Computed values

zinc-blende InP (F-43m), vacancy of In, charge 0, spin 1/2, about Cs symmetry, nucleus: P with 4 In at 2.55 to 2.59 Å, 2.59 Å from the atom with the most spin / HSE06 (remark: a lower, rearranged state exists; the state is in doubt; the isotropic part lacks core polarization) / ³¹P isotropic hyperfine interaction a_iso 156 MHz / dipolar ³¹P hyperfine coupling T (A∥ = A_iso + 2T) 17.7 MHz